| compound | space group | system | method | theoretical direct gap E_g,dir [eV] |
|---|---|---|---|---|
| GeTiO3 | P4mm | - | HSE06 | 4.026 |
| Ge2SeTe | R-3m | at 1 GPa | B3LYP | 1.065 |